Simulation summary

## antiperovskite InNi$_{3}$C, treated as non-magnetic
r²SCAN results
shear modulus G: 74 GPa
Young's modulus (Y): 197 GPa

## tetragonal Th$_{2}$AcH$_{6}$ [No. 139]
r²SCAN+rVV10 results
shear modulus G: 32 GPa
Young's modulus (Y): 85 GPa

## ThCr2Si2-type Rh$_{2}$SrAs$_{2}$
r²SCAN+rVV10 results
shear modulus G: 35 GPa
Young's modulus (Y): 92 GPa

## YCu2Be3 [P6/mmm]
r²SCAN results
shear modulus G: 63.7 GPa
Young's modulus (Y): 161 GPa

## Cr2SiO5 [I41/amd]
r²SCAN results
shear modulus G: 113.8 GPa
Young's modulus (Y): 289 GPa

## cubic RuTcCrSc [No. 216], treated as non-magnetic
r²SCAN results
shear modulus G: 87 GPa
Young's modulus (Y): 230 GPa

## TaCoSi [Pnma]
PBE results
shear modulus G: 134.5 GPa
Young's modulus (Y): 338 GPa

## Cu2Sb-type AlMnGe
r²SCAN results
shear modulus G: 72 GPa
Young's modulus (Y): 177 GPa